DFT results

Calculations on a shorted capacitor of polar (Pca21) Hf0.5Zr0.5O2 (001) between O-ended IrO2(100) electrodes (8 cation planes thick, ordered alloy, rutile IrO2 strained to fit the film, abrupt single-domain model, polarization counted from cubic fluorite, with 1 O added for each outermost cation at its top interface, polarized away from the top interface) with RPBE on r2SCAN+rVV10 geometries (remark: not checked against measurements; the film became distorted at an interface; the reference film became distorted at an interface; includes any change in the interface's reconstruction) yield an energy relative to the stoichiometric interface (O$_2$ reference at 0 K, uncorrected) of 0.99 eV per O added.